DFT results

Task: estimate the optPBE-vdW result for BaInNi4O7 (F-43m, cubic) (spins parallel).
Answer: V/N 13 Å3/atom

Q: What does LDA give for Ba2BiPd4Sn3 (P-4m2, tetragonal)?
A: The V/N is 24 Å3/atom.